Computed values

At the r²SCAN with HSE06 band edges level, a sulfur atom occupying an oxygen lattice site (S$_{O}$) in monoclinic Ag1 Cu1 O2 (C2/m, no. 12) (in equilibrium with the host's decomposition products) shows an energy of formation for net charge 0 with the electron chemical potential at the VBM of 6.34 eV.

At the DFT-HSE06 level, a random alloy of Bi2S2.688Se0.312 (Pnma) shows a calculated bandgap of 1.90 eV.

At the DD-RSH-CAM level, hydrogen at an interstitial site (H$_{i}$) in orthorhombic Na1 O8 Ta3 (Ibam, no. 72) shows an ε(+/-) − E$_v$ of 4.97 eV and an E$_c$ − ε(+/-) of 0.25 eV.

At the DFT-r2SCAN level, the (011) surface of NaTbP2S6 (P-1) (ending in S over Na) shows a surface energy per unit area of 0.15 J m-2.

According to r²SCAN+rVV10 with HSE06 band edges, a nitrogen atom occupying a sulfur lattice site (N$_{S}$) in orthorhombic ordered Hg$_{0.5}$Cd$_{0.5}$S (Pna2$_1$, no. 33) (4a site at x = 0.08, y = 0.62, z = 0.63, growth conditions giving the lowest defect formation energy) has an energy of formation for net charge +3 with the electron chemical potential at the VBM of 3.19 eV, an energy of formation for net charge +2 with the electron chemical potential at the VBM of 3.55 eV and an energy of formation for net charge -1 with the electron chemical potential at the VBM of 4.69 eV.

According to DFT-r2SCAN, a (100)-oriented triclinic Au1 O6 Sc3 surface (P$\bar{1}$, no. 2) (terminated by O over Sc, from the bulk band edges) has an electron affinity χ of 3.55 eV.

According to DFT-HSE06, a nitrogen atom occupying a selenium lattice site (N$_{Se}$) in triclinic Ge1 K2 Se3 (P$\bar{1}$, no. 2) (Wyckoff position 2i (0.28, 0.96, 0.47)) has an ε(0/-) − E$_v$ of 1.21 eV and an E$_c$ − ε(0/-) of 1.46 eV.

According to DFT-r2SCAN, the (001) surface of Pr2Tl (Pmmn) (ending in Tl over Pr) (remark: 4f moments left out) has a Pr magnetic moment (topmost sites, within atomic spheres) of 0.06 μ_B.

At the r²SCAN+rVV10 level, a (1$\bar{1}$0)-oriented triclinic C$_{10}$H$_8$N$_{14}$Zn surface (P$\bar{1}$, no. 2) (terminated by N over half a layer of H, N (out of CN), CH (out of ZnC$_2$H$_2$N$_3$), N, 2 C (out of C$_2$N), N, N (out of C$_2$N), C, H, ZnCHN$_3$ (out of ZnC$_2$H$_2$N$_3$), H, N, C (out of CN), half a layer of H, HN$_4$, C, C and CH, from the bulk band edges) shows an electron affinity χ of 2.79 eV.

At the DFT-HSE06 level, an arsenic atom occupying a nitrogen lattice site paired with a lithium atom occupying a gallium lattice site (As$_{N}$–Li$_{Ga}$) in wurtzite gallium mononitride (P6$_3$mc, no. 186) (remark: As_N–Li_Ga can rearrange into a lower defect) shows a binding energy of the complex (Fermi energy at mid-gap, positive = bound) of 1.04 eV, a binding energy of the complex (Fermi energy at the conduction band edge, positive = bound) of 0.49 eV and a binding energy of the complex (neutral pair from neutral constituents, positive = bound) of 2.20 eV.

According to r²SCAN with HSE06 band edges, a chlorine atom occupying an oxygen lattice site (Cl$_{O}$) in pseudowollastonite-type barium metagermanate (8f (0.22, 0.41, 0.39)) has an ε(+/-) − E$_v$ of 3.18 eV and an E$_c$ − ε(+/-) of 2.24 eV.

According to DFT-HSE06, N on O's site next to O on N's site in Si2N2O (Cmc21) has a binding energy of the complex ((N$_{O}$-O$_{N}$)$^{•}$ from N$_{O}^{×}$ + O$_{N}^{•}$, positive = bound) of 0.05 eV, a binding energy of the complex ((N$_{O}$-O$_{N}$)$^{×}$ from N$_{O}$′ + O$_{N}^{•}$, positive = bound) of 1.05 eV and a binding energy of the complex ((N$_{O}$-O$_{N}$)′′ from N$_{O}$′ + O$_{N}$′, positive = bound) of 0.12 eV.